When the (100) surface of Cr4Fe5 (I4/mmm) (8.3 Å film) is calculated with PET-OMat-S (machine-learned potential), the surface energy σ is 2.86 J m-2.

We ran GGA-PBEsol on the Cs4CrTe4(110) surface (I-42m, #121) (15.9 Å thick layer) and found that its surface energy σ is 0.21 J m-2.

When the Al2GaP2As(010) surface (Imm2, #44) (5.9 Å thick layer) is calculated with rev-vdW-DF2 (remark: doubtful: it includes the strain energy of another functional's geometry), the surface energy σ is 1.02 J m-2.

When the (100) surface of BeCdSn2As4 (I-4) (5.8 Å film) is calculated with r²SCAN, the surface energy σ is 0.74 J m-2.

When the Cu4Si(110) surface (I4/m, #87) (4.0 Å thick layer) is calculated with DFT-LDA, the surface energy σ is 2.59 J m-2.

We ran r2SCAN+D3(BJ) on the Rh5Ge2Si(100) surface (Pbam, #55) (13.4 Å thick layer) and found that its surface energy σ is 2.14 J m-2.

We ran DFT-LDA on the TiPtGa(11-20) surface (P6_3/mmc, #194) (4.4 Å thick layer) (remark: doubtful: it includes the strain energy of another functional's geometry) and found that its surface energy σ is 1.96 J m-2.

When the CuBiS2(100) surface (Fdd2, #43) (9.5 Å thick layer) is calculated with GGA-PBEsol, the surface energy σ is 0.27 J m-2.

When the (110) facet of scandium niobate (ScNbO4) (C2/m, #12) (7.4 Å thick layer) is calculated with MACE-MPA-0 (machine-learned potential), the surface energy σ is 0.62 J m-2.

We ran HSE on the Mn5FeCo6(010) surface (Cmmm, #65) (17.9 Å thick layer) (remark: doubtful: it includes the strain energy of another functional's geometry) and found that its surface energy σ is 1.26 J m-2.

When the TiV2Mn(100) surface (Immm, #71) (8.8 Å thick layer) is calculated with r²SCAN (remark: doubtful), the surface energy σ is 2.17 J m-2.

When the (110) surface of CrTiZrN3 (I4mm) (8.7 Å film) is calculated with BEEF-vdW (remark: doubtful: it includes the strain energy of another functional's geometry), the surface energy σ is 1.06 J m-2.

When the La2Ir(10-10) surface (P-3m1, #164) (10.9 Å thick layer) is calculated with PET-OMAD-S (machine-learned potential), the surface energy σ is 0.93 J m-2.

We ran GGA-PBEsol on the (10-10) surface of Y2NO (R-3m) (9.8 Å film) and found that its surface energy σ is 2.04 J m-2.

We ran GGA-PBEsol on the (11-20) surface of MnCuGa (P-6m2) (4.1 Å film) and found that its surface energy σ is 1.64 J m-2.

When the Ru4Ir4Ni(001) surface (I4/mmm, #139) (7.5 Å thick layer) is calculated with HSE (remark: doubtful: it includes the strain energy of another functional's geometry), the surface energy σ is 3.31 J m-2.